{"formula": "SrCuAs", "sg": "P6_3/mmc", "case": "(11-20) facet, 6.3 Å film", "xc": "DFT-LDA", "CBM depth below vacuum [eV]": 3.88}
{"formula": "AuBi", "case": "(001) surface slab, about 12 Å thick, with Pd for the outermost Au", "xc": "r2SCAN meta-GGA", "work function Φ [eV]": 4.37}
{"formula": "LaY2RhPd2Sn3", "sg": "Amm2", "case": "(010) facet, 6.5 Å film", "xc": "HSE03", "work function Φ [eV]": 3.22}
{"formula": "Pd3CuO", "sg": "Pm-3m", "xc": "GGA-PBEsol", "unit-cell parameter a [Å]": 4.081, "crystallographic density Dx [g cm⁻³]": 9.742, "⟨dNN⟩ [Å]": 2.210, "average distance between Pd and its 2 nearest neighbours [Å]": 2.041}